Computed values

crystal & space group & system & method & remark & result & observed \\
\hline
Ti₃SnO₈ (titanium tin oxide) & P2 & N incorporated on the O sublattice (N_O) (site 2 of 4), 1 in every 32 substituted & RS-DDH & - & calculated widest DOS gap near the Fermi level EF 2.640 eV; calculated highest occupied to lowest unoccupied eigenvalue gap 2.640 eV; net spin magnetic moment per cell 1 μB; maximum site-projected spin moment 0.671 μB & - \\
Mg-Rh-Cu compound Mg₅Rh₆Cu & Immm & (001) facet, 6.5 Å thick layer & r²SCAN & - & DOS within ~0.2 eV of EF 1.139 states/eV per atom & - \\
Sr2AgZn4Ga3 & P-4m2 & neutral Ag-on-Ga antisite (5-fold site), 30-atom cell & optB88-vdW & - & DOS within ~0.4 eV of EF 0.414 states/eV per atom & - \\
NiSe (nickel selenide) & P4₂/mnm & - & LDA & doubtful: it includes the strain energy of another functional's geometry & E_f -0.27 eV atom⁻¹ & NiSe (phase not stated): formation enthalpy = -74.893 kJ/mol \\
CoNi & Pnma & - & HSE06 & doubtful: it includes the strain energy of another functional's geometry & E_f -0.05 eV atom⁻¹ & - \\
Ni-Cu-Al compound NiCu₄Al₂ & Cm & - & EAM (force field) & without LO-TO splitting & top zone-centre optical mode 306 cm-1 & - \\
Fe₆AlGaSi₄ (iron aluminum gallium silicide) & P6/mmm & - & PBEsol & - & volumetric mass density 5.773 g/cc; mean nearest-neighbor separation 2.369 Å; lattice parameter a 4.896 Å; c lattice constant 7.541 Å; mean interatomic distance between gallium and its 6 nearest neighbouring atoms 2.448 Å; mean interatomic distance between aluminum and its 6 nearest neighbouring atoms 2.448 Å & - \\
Fr2ThI6 & P-3m1 & (0001) surface, 13.7 Å film & HSE06 & - & specific surface energy 0.02 J/m2 & - \\